Computed values

We ran mBEEF on KMgZnBO3Br2 (R3) and found that its volume is 23 Å³ per atom.

When Rb2MgO2 (Ibam) is calculated with PBEsol, the lowest optical phonon frequency at Γ (imaginary shown as negative) is 46.36 cm⁻¹, the mean clamped-ion dielectric constant is 3.222 and the long-wavelength refractive index n_∞ averaged over polarisation directions is 1.795.

We ran MACE-MPA-0 (machine-learned potential) on MoCu2Al (P4mm) and found that its lowest optical phonon frequency at Γ (imaginary shown as negative) is 114.8 cm⁻¹.

We ran PET-OMat-S (machine-learned potential) on KYSSe (R3m) and found that its formation energy per atom is -1.8 eV/atom.

When Pd5In (R32) is calculated with SCAN+rVV10, the volume is 15 Å³ per atom.

In experiments on unstrained ZnO (P63mc), the thermal conductivity is 60 W/(m K) (ceramic, 298 K, 0.5% porosity) and the thermal conductivity is 54 W/(m K) (single crystal, along c, 300 K). In experiments on unstrained ZnO (wurtzite, P63mc), the thermal conductivity is 60 W/(m K) (in the basal plane). When wurtzite ZnO (P63mc) (-1.5% biaxial strain in the (10-10) plane) is calculated with PET-MAD-S 1.6 (machine-learned potential), the lattice thermal conductivity (κ_xx + κ_yy + κ_zz)/3 at 300 K is 51.98 W m-1 K-1, the in-plane (⊥ c) lattice thermal conductivity at 300 K is 48.44 W m-1 K-1, the κ_L along the c axis at 300 K is 59.08 W m-1 K-1 and the average lattice thermal conductivity of the isotopically pure crystal at 300 K is 58.56 W m-1 K-1.

When In4AlAs3Sb2 (Imm2) is calculated with PET-OMat-S (machine-learned potential) (remark: without LO-TO splitting), the highest optical phonon frequency at Γ is 312 cm⁻¹.

When Ta2PtPd (Cmmm) is calculated with optB88-vdW, the electronic DOS in a window of about ±0.2 eV centered on the Fermi energy is 0.688 states/eV per atom, the ⟨v_F⟩ is 5.188 10⁵ m/s, the shear modulus (VRH average) is 94.82 GPa, the polycrystalline Young's modulus (Hill) is 250.1 GPa, the Poisson's ratio (Voigt–Reuss–Hill average) is 0.319 and the polycrystalline P-wave velocity is 4.603 km/s.

We ran PBEsol on HSE06 bands + spin-orbit coupling on AlPSiS (P3m1) and found that its directionally averaged electron mobility at 300 K is 70.32 cm2/V·s, its electron mobility (⊥ c, 300 K) is 64.12 cm2/V·s, its electron mobility parallel to c at 300 K is 82.73 cm2/V·s, its hole mobility at 300 K averaged over x, y and z is 69.64 cm2/V·s, its mobility of holes parallel to the basal plane at T = 300 K is 15.67 cm2/V·s and its c-axis μ_p at 300 K is 177.6 cm2/V·s.

When LaAuAl5 (P4/mmm) is calculated with LDA, the volume is 19 Å³ per atom.

We ran GAM on monoclinic AgCNS (sheared by +3% between the [010] and [100] axes) and found that its mean clamped-ion dielectric constant is 4.325 and its long-wavelength refractive index n_∞ averaged over polarisation directions is 2.080.

When Sc4La3GaO12 (P-1) is calculated with MACE-MPA-0 (machine-learned potential), the bulk modulus B is 122 GPa.